r²SCAN gives SnY4AsS2 (space group #74) an electric field gradient V_zz at Sn of 2.70 ×10²¹ V/m², an EFG asymmetry parameter η at the Sn site of 0.11, an electric field gradient V_zz at As of -2.16 ×10²¹ V/m², an EFG asymmetry parameter η at the As site of 0.59, an As NQCC (absolute value) of 16.2 MHz and a max. NQR freq. (As) of 8.57 MHz. r²SCAN predicts that Ni20Zr3B6 (space group #225) has a n(Zr 4d) per atom summed over filled states of 3.1, an E_F-referenced center of mass of the occupied Zr 4d partial DOS of -3.23 eV, a n(Ni 3d) per atom summed over filled states of 8.8, an E_F-referenced center of mass of the occupied Ni 3d partial DOS of -2.25 eV, a n(B 2p) per atom summed over filled states of 2.9 and an E_F-referenced center of mass of the occupied B 2p partial DOS of -4.65 eV.